Simulation summary

Compound	Symmetry	System	Theory	Remark	Result
rhombohedral GeSi3	No. 160	-1.5% biaxial strain in the (0001) plane	Tersoff (force field)	-	energy relative to the unstrained cell 6.154 meV/atom; mean in-plane stress, positive in tension -3.241 GPa
GeSi2N4	R3m	+2.4% uniaxial strain along [1-100], other dimensions held	GFN1-xTB (tight binding)	-	energy relative to the unstrained cell 7.309 meV/atom; uniaxial stress, positive in tension 10.00 GPa
rhombohedral ZrRuN2	No. 166	+1.2% shear strain between [0001] and [1-100]	r²SCAN	-	energy relative to the unstrained cell 0.994 meV/atom; shear stress 2.489 GPa
orthorhombic TaW2	No. 69	+2.4% uniaxial strain along [001], other dimensions held	MACE-MPA-0 (machine-learned potential)	-	energy relative to the unstrained cell 13.25 meV/atom; uniaxial stress, positive in tension 10.20 GPa
hexagonal LaH2F	No. 191	-0.8% uniaxial strain along [11-20]	LDA	-	energy relative to the unstrained cell 0.369 meV/atom; uniaxial stress, positive in tension -0.886 GPa
trigonal GaAlN2	No. 156	-1% biaxial strain in the (0001) plane	GGA-PBEsol	-	energy relative to the unstrained cell 3.226 meV/atom; mean in-plane stress, positive in tension -4.632 GPa
trigonal TiMo3Se3Te5	No. 156	+3% biaxial strain in the (0001) plane, other dimensions held	rev-vdW-DF2	doubtful	energy relative to the unstrained cell 19.33 meV/atom
HfSnS2Se2	-	sheet, -1.5% uniaxial strain in its plane, at right angles to a shortest lattice vector	GGA-PBEsol	-	energy relative to the unstrained cell 1.688 meV/atom; uniaxial stress, positive in tension -0.908 N/m
trigonal Ga2PAs	No. 156	-2% biaxial strain in the (10-10) plane	GGA-PBEsol	-	energy relative to the unstrained cell 9.617 meV/atom; mean in-plane stress, positive in tension -3.568 GPa
sphalerite-type CdTe	-	+2% biaxial strain in the (111) plane	GGA-PBE	-	energy relative to the unstrained cell 5.339 meV/atom; mean in-plane stress, positive in tension 1.250 GPa
orthorhombic AuPb4	No. 68	+4.5% shear strain between [100] and [001]	GGA-PBEsol	doubtful	energy relative to the unstrained cell 2.242 meV/atom
trigonal La2YAl3O9	No. 164	-0.8% uniaxial strain along [11-20]	r²SCAN	-	energy relative to the unstrained cell 0.795 meV/atom; uniaxial stress, positive in tension -3.029 GPa
orthorhombic CoNiCu2	No. 25	-1% uniaxial strain along [100]	MACE-MPA-0 (machine-learned potential)	-	energy relative to the unstrained cell 0.695 meV/atom; uniaxial stress, positive in tension -1.993 GPa
orthorhombic Sc5InN6	No. 65	+4.5% shear strain between [100] and [001]	SevenNet-0 (machine-learned potential)	-	energy relative to the unstrained cell 8.482 meV/atom; shear stress 5.166 GPa
tetragonal Ga6InAlN8	No. 111	-1% biaxial strain in the (001) plane	PET-OMAD-S (machine-learned potential)	-	energy relative to the unstrained cell 1.711 meV/atom; mean in-plane stress, positive in tension -2.398 GPa
trigonal TiCoNi2Al2	No. 156	+1% biaxial strain in the (0001) plane	MACE-MPA-0 (machine-learned potential)	-	energy relative to the unstrained cell 2.547 meV/atom; mean in-plane stress, positive in tension 3.237 GPa